L21 MnCo2Si(110), 5.9 Å thick by PBEsol => mean distance to the nearest neighbour 2.350 Å, distance between the film's outermost nuclei 4.144 Å, shortest distance between two atoms 2.280 Å
orthorhombic PdGe(001), 6.2 Å thick by PBEsol => mean distance to the nearest neighbour 2.475 Å, distance between the film's outermost nuclei 5.098 Å, shortest distance between two atoms 2.466 Å